DFT results

r2SCAN meta-GGA run on HfNb2C2N in P3m1 finished: bulk resistivity × MFP, c direction = 17.06 10⁻¹⁶ Ω m²
HSE06 hybrid DFT run on Ru4Zn3NiP4 in P-43m finished: volume = 13.8 Å3/atom
WC run on orthorhombic RhAl in Cmme finished: volume = 13.9 Å3/atom
EAM (force field) run on tetragonal WCuAl4 in I4/mmm (remark: without LO-TO splitting) finished: highest-frequency Γ mode without LO–TO splitting = 298 cm-1